Computed values

PBE run on cubic strontium fluoride (Fm-3m), pressure: 12 GPa finished: calculated band gap = 7.50 eV